SOGGA gives the (10-10) surface of PdNi<sub>3</sub> (R-3m) (thickness t = 4.4 Å) a net spin moment of 0.63 Bohr magnetons per atom. HSE06 predicts that L21 DyAg2In has a net spin moment of 1.25 Bohr magnetons per atom. PBEsol predicts that MoFe2Co2 (P-1) has a net spin moment of 1.40 Bohr magnetons per atom. HSE06 gives a thin (100)-oriented layer of Ti<sub>2</sub>Pt<sub>2</sub>In (thickness: approx. 7 Å, indexing: ordered cell, substitution: Cu for outermost Pt) a net spin moment of 0.23 Bohr magnetons per atom. HSE06 predicts that ErCuAl (P-62m) has a net spin moment of 1.03 Bohr magnetons per atom. In the lab, it shows a saturation moment per atom of 2.42 μB (Fe2P type, printed per rare-earth atom). HISS predicts that Ba<sub>2</sub>LaRuS<sub>3</sub>O<sub>3</sub> (Fmm2) has a net spin moment of 0.30 Bohr magnetons per atom. PBEsol gives the (001) surface of Cr<sub>2</sub>Rh<sub>5</sub> (C2/c) (thickness t = 10.1 Å) a net spin moment of 0.19 Bohr magnetons per atom. PBEsol gives a thin (100)-oriented layer of Ti<sub>2</sub>Pd<sub>2</sub>In (thickness: approx. 11 Å, indexing: ordered cell, substitution: Pt for outermost Pd) (remark: doubtful: the cells may be in different spin or electronic states, so their differences needn't come from the stated change) a net spin moment of 0.13 Bohr magnetons per atom. LDA predicts that Pu<sub>2</sub>Ni<sub>2</sub>Sn (P4/mbm) (remark: not the ground state) has a net spin moment of 2.00 Bohr magnetons per atom. r2SCAN gives the (110) surface of CrMnRuAs (F-43m) (8.3 Å film) a net spin moment of 2.00 Bohr magnetons per atom. mBEEF gives FePb<sub>2</sub> (I4/mcm) a net spin moment of 0.95 Bohr magnetons per atom. PBEsol gives Ni<sub>6</sub>Co<sub>3</sub>Cu<sub>2</sub>Al (Immm) a net spin moment of 0.59 Bohr magnetons per atom. PBEsol predicts that Hf<sub>2</sub>CoCu (P4/mmm) has a net spin moment of 0.07 Bohr magnetons per atom. LDA predicts that the (11-20) surface of Ru<sub>3</sub>Co<sub>2</sub>Ni (P3m1) (thickness t = 6.6 Å) has a net spin moment of 0.64 Bohr magnetons per atom. LDA predicts that the (101) surface of Co<sub>5</sub>Si (P4/mmm) (thickness t = 7.4 Å) has a net spin moment of 1.08 Bohr magnetons per atom. PBEsol+SOC gives GdCd<sub>3</sub> (P6<sub>3</sub>/mmc) a net spin moment of 1.80 Bohr magnetons per atom. HISS gives the (11-20) surface of ZnReF6 (R-3) (7.8 Å film) a net spin moment of 0.38 Bohr magnetons per atom. BEEF-vdW predicts that the (001) surface of CoNi<sub>2</sub> (I4<sub>1</sub>/amd) (thickness t = 5.2 Å) has a net spin moment of 1.07 Bohr magnetons per atom. PBEsol gives Mn<sub>2</sub>Hg<sub>5</sub> (P4/mbm) a net spin moment of 1.06 Bohr magnetons per atom. HSEsol predicts that a two-dimensional crystal of CuAsF<sub>5</sub> (C2/c) (1 layer thick) (remark: not the ground state) has a net spin moment of 0.14 Bohr magnetons per atom. LDA predicts that Pd<sub>5</sub>Ni (P4/mmm) has a net spin moment of 0.32 Bohr magnetons per atom. r2SCAN gives the (11-20) surface of RhCo<sub>3</sub>Ni<sub>2</sub> (P3m1) (thickness t = 3.8 Å) a net spin moment of 1.45 Bohr magnetons per atom. rVV10 gives HfZrVSe<sub>6</sub> (R3) a net spin moment of 0.13 Bohr magnetons per atom. PBEsol+SOC predicts that A-site-ordered perovskite YMn3Al4O12 (remark: not the ground state) has a net spin moment of 0.60 Bohr magnetons per atom. LDA gives the (11-20) surface of FeCo<sub>4</sub>Ni<sub>2</sub> (R3m) (thickness t = 6.1 Å) a net spin moment of 1.54 Bohr magnetons per atom. TM gives HoAu<sub>2</sub> (I4/mmm) a net spin moment of 1.27 Bohr magnetons per atom. TASK predicts that ThNpO<sub>2</sub>Se<sub>2</sub> (Imma) has a net spin moment of 0.50 Bohr magnetons per atom. v2-sregTM gives α-Sr2CrO4 (I4/mmm) a net spin moment of 0.29 Bohr magnetons per atom. vdW-DF-C09 predicts that a (010) film of IrNiO4 (about 12 Å thick ({110} on the underlying tetragonal axes)) has a net spin moment of 0.15 Bohr magnetons per atom. PBEsol predicts that RhMn2NiSe8 (C2/m) (remark: not the ground state) has a net spin moment of 0.45 Bohr magnetons per atom. PBEsol predicts that UHg<sub>2</sub> (P6/mmm) has a net spin moment of 1.08 Bohr magnetons per atom. DD-r2SCANH predicts that KNaMnH<sub>6</sub> (F-43m) has a net spin moment of 0.33 Bohr magnetons per atom.